Calculated properties

Ba-Au-In compound Ba5AuIn4 (P4/mmm)
functional: DFT (r2SCAN)
nearest neighbours (Ba–Au): 3.54 Å
nearest neighbours (Ba–In): 3.64 Å

Mn6O7F5 (Amm2)
functional: r2SCAN+U
nearest neighbours (Mn–O): 1.86 Å
nearest neighbours (Mn–F): 1.95 Å

C6H10CoO6 (C2/c)
functional: r2SCAN+U+rVV10
nearest neighbours (H–O): 0.99 Å
nearest neighbours (H–C): 1.08 Å
nearest neighbours (C–O): 1.26 Å
nearest neighbours (Co–O): 2.06 Å

potassium aluminum hydride (KAlH2) (Cmcm)
functional: DFT (r2SCAN)
nearest neighbours (Al–H): 1.67 Å
nearest neighbours (K–H): 2.76 Å

C10H9NO3S (P-1)
functional: r2SCAN+rVV10
nearest neighbours (C–H): 1.08 Å
nearest neighbours (C–O): 1.21 Å
nearest neighbours (C–C): 1.33 Å
nearest neighbours (C–N): 1.39 Å
nearest neighbours (O–S): 1.44 Å

Ba-Ir-Au compound Ba4IrAu (I4/mcm)
functional: DFT (r2SCAN)
nearest neighbours (Ba–Ir): 3.07 Å
nearest neighbours (Ba–Au): 3.43 Å

magnesium cobalt vanadium oxide (Mg14CoVO16) (P4/mmm)
functional: r2SCAN+U
nearest neighbours (Mg–O): 2.07 Å
nearest neighbours (Co–O): 2.11 Å
nearest neighbours (V–O): 2.11 Å

CuSbF6 (P-31c)
functional: DFT (r2SCAN)
nearest neighbours (Sb–F): 1.94 Å
nearest neighbours (Cu–F): 2.13 Å

FrAsP2O8 (P-3)
functional: DFT (r2SCAN)
nearest neighbours (P–O): 1.48 Å
nearest neighbours (As–O): 1.82 Å
nearest neighbours (Fr–O): 3.15 Å

CsInF4·2H2O (C2/c)
functional: DFT (r2SCAN)
nearest neighbours (O–H): 1.00 Å
nearest neighbours (H–F): 1.53 Å
nearest neighbours (In–F): 2.07 Å
nearest neighbours (Cs–F): 3.02 Å

silver mercury bromide (AgHgBr3) (Cmc21)
functional: r2SCAN+rVV10
nearest neighbours (Hg–Br): 2.54 Å
nearest neighbours (Ag–Br): 2.80 Å

Co-Zn compound CoZn7 (Fm-3m)
functional: DFT (r2SCAN)
nearest neighbours (Co–Zn): 2.66 Å
nearest neighbours (Zn–Zn): 2.66 Å

yttrium scandium antimonide (Y3Sc2Sb3) (P63/mcm)
functional: r2SCAN+rVV10
nearest neighbours (Y–Sb): 3.02 Å
nearest neighbours (Sc–Sc): 3.04 Å

Ba-Ir-In compound Ba2Ir4In13 (Cmc21)
functional: DFT (r2SCAN)
nearest neighbours (Ir–In): 2.60 Å
nearest neighbours (Ba–In): 3.43 Å

BaNi2AsP (I4mm)
functional: DFT (r2SCAN)
nearest neighbours (Ni–P): 2.23 Å
nearest neighbours (Ni–As): 2.34 Å
nearest neighbours (Ba–As): 3.40 Å

(NH4)4(CO3)(HCO3)2·H2O (Fmm2)
functional: r2SCAN+rVV10
nearest neighbours (H–O): 0.98 Å
nearest neighbours (H–N): 1.03 Å
nearest neighbours (C–O): 1.26 Å